Calculated properties

NbTi3Si4 (No. 6) / PBEsol / electronic DOS in a window of about ±0.2 eV centered on the Fermi energy: 0.494 states/eV per atom / G_H: 106.1 GPa / Young's modulus (Voigt–Reuss–Hill average): 262.6 GPa / VRH Poisson's ratio: 0.238 / longitudinal sound speed in the polycrystalline material: 7.897 km s⁻¹ / transverse wave speed c_T in a polycrystalline solid: 4.633 km s⁻¹
CoMn7 (No. 225) / AM05 / theoretical energy gap: 0.00 eV
ZnPbSn2P3Sb (No. 1), under biaxial strain of +1% in the (100) plane / SOGGA11-X / theoretical lowest direct band-gap energy E_dir: 2.556 eV
HfTi4Mn (No. 12) / HSE06 / bulk modulus B_0: 135 GPa